crystal	space group	system	method	volume [Å³/atom]
GaAlB3N5	#160	biaxial ε∥ = -1.5%, (11-20) plane	PBEsol	7.7